First-principles data

| Crystal | System | Theory | Remark | Result |
|---|---|---|---|---|
| polar orthorhombic (Pca21) Hf0.5Zr0.5O2 with Ca on 6.25% of the cation sites and compensating vacancies on 3.12% of the O sites | clamped to the polar phase's (111) plane at -2% biaxial strain, in its own lowest orientation, one quasi-random Hf15Zr15Ca2O62 cell | HSE06 on r2SCAN+rVV10 geometries | not checked against measurements | calculated bandgap energy (counting any defect levels) 5.12 eV |
| N-doped antipolar Pbca HfO2 (3.12% of anion sites) with charge-compensating vacancies on 1.56% of the O sites | clamping: polar-phase (001) plane at -2% biaxial strain, orientation: lowest in energy for this phase, cell: Hf32O61N2 | HSE06 on r2SCAN+rVV10 geometries | not checked against measurements | calculated bandgap energy (counting any defect levels) 4.72 eV |
| Si,Ce co-doped antipolar orthorhombic Pbca HfO2 with 3.12% Si and 3.12% Ce on the cation sites | relaxed lattice parameters and positions (zero stress), one Hf30SiCeO64 SQS, no configurational averaging | HSE06 on r2SCAN+rVV10 geometries | not checked against measurements | calculated bandgap energy (counting any defect levels) 3.98 eV |
| defective CaTiO3 in the perovskite structure with 1 O vacancy and 2 Ca-site Na per 8 f.u. | most stable arrangement identified, P1 cell fully relaxed at 0 GPa | r2SCAN+rVV10 | not checked against measurements | calculated bandgap energy 2.76 eV |